Calculated properties

HSE06 on r²SCAN geometries predicts that an In atom (bonded to 6 O; 3.79 Å from the defect) at an O vacancy holding one H (charge -1; as H on metal; the missing O was bonded to 3 In; nearest metals In at 1.8 Å, In at 2.1 Å, In at 2.7 Å, In at 3.5 Å and In at 3.6 Å) in amorphous indium-zinc oxide (2:1 In:Zn) (remark: such values missed their lab check, which had only other elements; a learned potential made the glass; it may ionize in a larger cell; metals trap two of the electrons, and in HSE06 such forms are almost never as stable as charge +1) has a ¹¹⁵In quadrupole coupling C_Q (eQV_zz/h) of -133 MHz.